At the DFT-PBEsol level, Co3NiAl6 (Amm2) shows an electronic DOS in a window of about ±0.2 eV centered on the Fermi energy of 0.483 states/eV per atom, a spin polarisation near the Fermi level of -3.35 % and a highest spin magnetic moment among all atomic sites of 0.553 μ_B.
At the r²SCAN+SOC level, tetragonal InAuPd₂ (P4/mmm) shows an electronic DOS in a window of about ±0.2 eV centered on the Fermi energy of 0.177 states/eV per atom.
At the DFT-PBEsol level, cubic Co₂Pt (Fd3̄m) (tetrahedral spin order) shows an electronic DOS in a window of about ±0.2 eV centered on the Fermi energy of 2.345 states/eV per atom and a highest spin magnetic moment among all atomic sites of 1.206 μ_B.
According to SCAN, cubic CrCaF₆ (Fm3̄m) has an electronic DOS in a window of about ±0.2 eV centered on the Fermi energy of 0.923 states/eV per atom, a spin polarisation near the Fermi level of 100 % and a highest spin magnetic moment among all atomic sites of 1.997 μ_B.
At the optB88-vdW level, orthorhombic Sn₃Pd (Pmmn) (-0.5% (001) biaxial strain) (remark: doubtful: the k-mesh, or the interpolation on it, may be too coarse) shows an electronic DOS in a window of about ±0.2 eV centered on the Fermi energy of 0.464 states/eV per atom.
At the DFT-HSE06 level, AuCuO2 (R-3m) (on the lattice of YCuO2) shows an electronic DOS in a window of about ±0.2 eV centered on the Fermi energy of 0.352 states/eV per atom and a ⟨vF⟩ of 4.214 10⁵ m/s.
At the BEEF-vdW level, monoclinic IrMn₂ (C2/m) shows an electronic DOS in a window of about ±0.2 eV centered on the Fermi energy of 1.030 states/eV per atom.
According to DFT-PBEsol, CsMoSeO6 (P312) has an electronic DOS in a window of about ±0.2 eV centered on the Fermi energy of 0.189 states/eV per atom.
According to DFT-HSE06, Ti2Nb3Ru5 (P4/mmm) (at 5 GPa) has an electronic DOS in a window of about ±0.2 eV centered on the Fermi energy of 0.670 states/eV per atom.
At the r²SCAN+D3(BJ) level, monoclinic As₂Te₅ (C2/m) (+1% (100) biaxial strain) shows an electronic DOS in a window of about ±0.2 eV centered on the Fermi energy of 0.095 states/eV per atom.
At the DFT-PBEsol level, orthorhombic Al₃TiHf₄ (Fmmm) shows an electronic DOS in a window of about ±0.2 eV centered on the Fermi energy of 1.050 states/eV per atom.
According to DFT-PBEsol, Ba2CaTaO6 (C2/m) (-1% biaxial strain in the (001) plane) has an electronic DOS in a window of about ±0.2 eV centered on the Fermi energy of 0.958 states/eV per atom, a strain-induced change in total energy of 1.647 meV per atom and a mean in-plane stress σ∥ (positive = tensile) of -1.669 GPa.
At the DFT (LDA) level, orthorhombic V₃C₂ (Cmcm) shows an electronic DOS in a window of about ±0.2 eV centered on the Fermi energy of 0.481 states/eV per atom.
According to DFT (LDA), PdNb2Se6 (C2/m) has an electronic DOS in a window of about ±0.2 eV centered on the Fermi energy of 0.205 states/eV per atom.
At the HISS level, W3Au (Pm-3n) (remark: doubtful) shows an electronic DOS in a window of about ±0.2 eV centered on the Fermi energy of 0.599 states/eV per atom.
At the DFT-PBEsol level, Ca2Mo2NO5 (P4/mmm) shows an electronic DOS in a window of about ±0.2 eV centered on the Fermi energy of 0.229 states/eV per atom, a Hill shear modulus of 86.97 GPa, a Hill-averaged Young's modulus of 229.0 GPa, an elastic stiffness coefficient c11 of 414.5 GPa, an elastic stiffness coefficient c12 of 116.3 GPa and an elastic stiffness coefficient c13 of 101.1 GPa.